First-principles data

[HSE06 ΔSCF on r2SCAN geometries] alpha-quartz SiO2 (P3221), (C(Si)–Li(i)) defect complex, charge +1, atom: C with 4 O at 1.37 to 1.43 Å, part of the defect (remark: such values missed their lab check): C 1s core-level shift with respect to C_Si in the 0 charge state = 1.18 eV
[r2SCAN ΔSCF] 4H-SiC, (Cl(C)–H(i)) defect complex, 4H polytype, charge +2, on the C site with 4 Si at 1.89 Å, atom: C with 4 Si at 1.83 to 1.90 Å, 3.2 Å from the defect (remark: such values missed their lab check): C 1s BE shift referenced to the same crystallographic site in the pristine host = 1.01 eV, C 1s core-level shift with respect to the site-averaged pristine bulk value = 0.99 eV, C 1s initial-state CLS vs. the equivalent site in defect-free bulk = 1.02 eV, final-state contribution to the C 1s core-level shift relative to the same site in the perfect crystal = -0.01 eV
[PBEsol ΔSCF on r2SCAN+rVV10 geometries] bare NiAl (110) substrate, C atom (bonded to 3 H and C) of intact adsorbed EtCOOH, coverage 1.08 per nm² (remark: not checked against measurements; the hole is probably overscreened in this small cell; a charge-transfer final state, so the main line may lie higher): ΔE_B(C 1s) relative to C bonded to 3 H and C in C2H5COOH(g), after adding the adsorbate-free surface's work function Φ = -0.09 eV
[PBEsol ΔSCF on r2SCAN+rVV10 geometries] β-Si3N4(10-10) termination carrying 4.5 NH2 + 4.5 NH per nm², C atom (in C3H9Si; bonded to 3 H and Si; one of 3 alike) of the adsorbed product of the step N-H* + SiMe3(NMe2) → N-SiMe3* + HNMe2, coverage 0.76 per nm² (remark: not checked against measurements; the product may have lower forms): C 1s core-level shift relative to C bonded to 3 H and one Si in gas-phase SiMe3(NMe2) = -1.12 eV
[RPBE ΔSCF on r2SCAN+rVV10 geometries] half-monolayer (2×1) phase of O in triply coordinated sites on Mo(110), C atom (in C4H9S; bonded to 3 H and C) of reacted BuSH (split into C4H9S (on Mo) and H (on Mo)), coverage 0.89 per nm² (remark: not checked against measurements; other products may be lower; the hole is probably overscreened in this small cell): core-level C 1s binding-energy shift (relative to C bonded to 3 H and C in gaseous BuSH, after adding the adsorbate-free surface's work function) = -0.88 eV
[PBEsol ΔSCF on r2SCAN+rVV10 geometries] (0001)-oriented α-Al2O3 with its surface hydroxylated to 15.3 bridging OH per nm², C atom (in C3H9Al, which has no bond to the surface; bonded to 3 H and Al; one of 3 alike) of the adsorbed product of the step O-SiMe3* + Al2Me6 → O-Al2Me5* + SiMe4 (earlier: SiMe3(NMe2) binds at O-H and loses NMe2 as HNMe2), coverage 0.73 per nm² (remark: not checked against measurements; the product may have lower forms): core-level C 1s binding-energy shift (relative to C bonded to 3 H and Al in gaseous Al2Me6) = -1.70 eV
[r2SCAN ΔSCF on r2SCAN+rVV10 geometries] O-precovered Ru(0001) (0.25 ML, hcp sites, 2×2), C atom (bonded to 2 H, N and C; C-N 1.41 Å, C-C 1.51 Å) of intact adsorbed NEt3, coverage 0.99 per nm² (remark: not checked against measurements): core-level C 1s binding-energy shift (relative to C bonded to 2 H, N and C in gaseous NEt3, after adding the adsorbate-free surface's work function) = -0.67 eV, initial-state part of the C 1s shift (relative to C bonded to 2 H, N and C in gaseous NEt3, after adding the adsorbate-free surface's work function) = 1.93 eV, final-state (screening) part of the C 1s shift (relative to C bonded to 2 H, N and C in gaseous NEt3, after adding the adsorbate-free surface's work function) = -2.60 eV
[PBEsol ΔSCF on r2SCAN+rVV10 geometries] H-terminated Si0.5Ge0.5(100)-(2×1) (one H per dimer atom), C atom (in C2H5; bonded to 2 H and C, and to Si of the surface) of reacted C2H4 (turned into C2H5 (with H from the slab, on Si)), coverage 0.82 per nm² (remark: not checked against measurements; one random arrangement of the alloy; other products may be lower): C 1s XPS chemical shift referenced to the C atom bonded to C and 2 H in the free C2H4 molecule = -2.10 eV
[PBEsol ΔSCF on r2SCAN+rVV10 geometries] hydroxylated m-ZrO2(-111) slab with 4.5 bridge-bonded OH per nm² of surface, C atom (in C2H5S; bonded to 2 H, C and S) of reacted EtSH (split into C2H5S (on Zr) and H (on O)), coverage 0.75 per nm² (remark: not checked against measurements; other products may be lower): core-level C 1s binding-energy shift (relative to C bonded to 2 H, C and S in gaseous EtSH) = -1.95 eV
[HSE06 ΔSCF on r2SCAN+rVV10 geometries] a-InGaZnO4 functionalized with OH at 6.9 groups/nm², C atom (in a molecule with no bond to the surface; bonded to H, 2 C and Ru; one of 8 alike) of intact adsorbed Ru(EtCp)2, coverage 0.86 per nm² (remark: not checked against measurements; one small patch, and a learned potential made the glass; the surface is metastable, as it has a lower form): core-level C 1s binding-energy shift (relative to C bonded to H, 2 C and Ru in gaseous Ru(EtCp)2, 1.43, 1.43 and 2.18 Å from its heavy neighbours) = -0.47 eV
[HSE06 ΔSCF on r2SCAN+rVV10 geometries] amorphous HfO2 with 6.7 OH per nm², C atom (in CH3O3S; bonded to 3 H and S) of reacted MeSO3H (split into CH3O3S (on Hf) and H (on O)), coverage 0.84 per nm² (remark: not checked against measurements; one small patch, and a learned potential made the glass; other products may be lower): ΔE_B(C 1s) relative to gas-phase MeSO3H (C bound to 3 H and S) = -1.74 eV
[PBEsol ΔSCF on r2SCAN+rVV10 geometries] Si(100)-(2×1):H with H–Si–Si–H dimers, C atom (in C13H17HfO; bonded to 3 H and C; 3.8 Å above the adsorbate-free surface's top heavy atom) of the adsorbed product of the step Si-H* + Hf(MeCp)2Me(OMe) → Si-Hf(MeCp)2(OMe)* + CH4, coverage 0.85 per nm² (remark: not checked against measurements; the product may have lower forms): core-level C 1s binding-energy shift (relative to C bonded to 3 H and C in gaseous Hf(MeCp)2Me(OMe)) = -0.36 eV
[r2SCAN ΔSCF on r2SCAN+rVV10 geometries] bare Ge(100), with buckled dimers (p(2×2)), C atom (bonded to 3 H and N; one of 2 alike) of intact adsorbed SiMe3(NMe2), coverage 0.78 per nm² (remark: not checked against measurements): C 1s core-level shift relative to C bonded to 3 H and one N in gas-phase SiMe3(NMe2) = -0.48 eV, C 1s BE shift (initial-state only, vs. C bound to 3 H and N in TMSDMA gas) = 1.53 eV, final-state term of ΔE_B(C 1s) relative to C bonded to 3 H and N in gaseous (CH3)3SiN(CH3)2 = -2.01 eV
[r2SCAN ΔSCF] cubic C (Fd-3m), (Si(C)–H(i)) defect complex, charge -1, atom: C with 3 C at 1.49 to 1.54 Å and 1 Si at 1.74 Å, 1.7 Å from the defect (remark: such values missed their lab check): C 1s XPS chemical shift relative to the defect-free host = -2.66 eV, C 1s initial-state CLS vs. defect-free bulk = -2.65 eV, final-state contribution to the C 1s core-level shift relative to the perfect crystal = -0.01 eV
[PBEsol ΔSCF on r2SCAN+rVV10 geometries] clean (010) face of orthorhombic NiSi (Pnma, shortest axis b), C atom (bonded to 3 H and S) of intact adsorbed MeSH, coverage 0.89 per nm² (remark: not checked against measurements; the thin slab distorts; the surface is metastable, as it has a lower form; at best metastable, as a reacted form is lower): core-level C 1s binding-energy shift (relative to C bonded to 3 H and S in gaseous MeSH, after adding the adsorbate-free surface's work function) = -1.49 eV
[RPBE ΔSCF on r2SCAN+rVV10 geometries] (111)-oriented CoSi2 with a bare surface ending in the atomic planes Si, Co, Si, C atom (bonded to H and 2 C; one of 3 alike) of intact adsorbed pyridine, coverage 0.91 per nm² (remark: not checked against measurements): core-level C 1s binding-energy shift (relative to C bonded to H and 2 C in gaseous pyridine, 1.39 and 1.39 Å from its heavy neighbours, after adding the adsorbate-free surface's work function) = -0.64 eV
[r2SCAN ΔSCF on r2SCAN+rVV10 geometries] bare (111) surface of cubic bixbyite In2O3, C atom (in C5H7O2; bonded to H and 2 C) of reacted acetylacetone (enol) (split into C5H7O2 (on In) and H (on O)), coverage 0.56 per nm² (remark: not checked against measurements; other products may be lower): C 1s core-level shift with respect to the C bound to H and 2 C atoms in gaseous Hacac = -0.59 eV, initial-state part of the C 1s shift (relative to C bonded to H and 2 C in gaseous Hacac) = 0.85 eV, final-state (screening) part of the C 1s shift (relative to C bonded to H and 2 C in gaseous Hacac) = -1.44 eV
[PBEsol ΔSCF on r2SCAN+rVV10 geometries] bare TiN (100) substrate, C atom (in C6H18N3Sn; bonded to 3 H and N; one of 6 alike) of reacted Sn(NMe2)4 (split into C6H18N3Sn (on Ti) and C2H6N (on Ti)), coverage 0.86 per nm² (remark: not checked against measurements; other products may be lower; the hole is probably overscreened in this small cell): vacuum-referenced C 1s binding-energy shift (using the adsorbate-free surface work function) relative to C bonded to 3 H and N in gaseous Sn(NMe2)4 = -2.02 eV
[r2SCAN ΔSCF on r2SCAN+rVV10 geometries] pristine Ir(111), C atom (bonded to 2 H and 2 C; C-C 1.51 to 1.52 Å) of intact adsorbed BuSH, coverage 0.98 per nm² (remark: not checked against measurements): core-level C 1s binding-energy shift (relative to C bonded to 2 H and 2 C in gaseous BuSH, 1.52 and 1.53 Å from its heavy neighbours, after adding the adsorbate-free surface's work function) = -0.78 eV, initial-state part of the C 1s shift (relative to C bonded to 2 H and 2 C in gaseous BuSH, 1.52 and 1.53 Å from its heavy neighbours, after adding the adsorbate-free surface's work function) = 1.46 eV, final-state (screening) part of the C 1s shift (relative to C bonded to 2 H and 2 C in gaseous BuSH, 1.52 and 1.53 Å from its heavy neighbours, after adding the adsorbate-free surface's work function) = -2.24 eV
[r2SCAN ΔSCF on HSE06 geometries] 4H-SiC with SiO2 films on its polar faces (model 4), C atom (bonded to 4 Si at 1.87 to 1.92 Å; 0.7 Å into the 4H-SiC from the interface at the C face (000-1) of 4H-SiC) in a stack (remark: atoms' shifts narrowly missed their lab check; one small model of the interface): C 1s binding energy shift relative to the average inside the 4H-SiC = 0.39 eV